Simulation summary

| compound | case | theory | QTAIM atomic charge of As in the ground state [e] | change in As Bader charge relative to the perfect crystal [e] |
|---|---|---|---|---|
| GaAs (gallium arsenide) | O_As-Be_Ga pair, charge 0, atom: As with 1 Be at 2.21 Å and 3 Ga at 2.45 to 2.46 Å, 2.2 Å from the defect | DFT-r2SCAN | -1.02 | -0.35 |